First-principles data

We ran DFT (PBE) on a Si substitutional on Sb (SiSb) in rhombohedral ordered AlP₀.₂₅As₀.₅Sb₀.₂₅ (R3m, rhombohedral) (1 in every 4 substituted) (remark: doubtful: the moment doesn't fit the electron count, so bands are partly filled on this k-mesh) and found that its total spin magnetic moment of the cell is 0.556 Bohr magnetons and its maximum local spin moment is 0.125 Bohr magnetons.